With transition-state theory on rev-vdW-DF2//r²SCAN+rVV10, we obtain for the reaction Mo(CO)6 → Mo(CO)5* + CO at a full inhibitor layer of bis(dimethylamino)dimethylsilane (bound by SiMe2(NMe2)2 + H* → SiC4H12N* + C2H7N; 2.1 per nm²), less one molecule per cell, on amorphous SiO2 with 4.1 OH/nm² (1.45 nm² surface unit cell, gas-phase pressure of 10 Pa) (remark: not checked against measurements; one patch of a glass that a learned potential made; the reference layer relaxed to a lower form; the slab has a lower form; with estimated vibrations) an Arrhenius parameter Ea for the rate constant from the adsorbed state at 250 °C of 1.48 eV, a log10 of the surface reaction rate constant relative to the adsorbed state, k in s⁻¹, T = 250 °C of -1.4, a decadic logarithm of the reverse reaction rate constant, k in s⁻¹, at 250 °C of 10.9, a kB T² d ln k_des/dT for the gaseous product at 250 °C of 0.08 eV, a common logarithm of k_des in s⁻¹ for the volatile product at 250 °C of 12.8 and a log10 of the reaction probability at 250 °C of -14.1.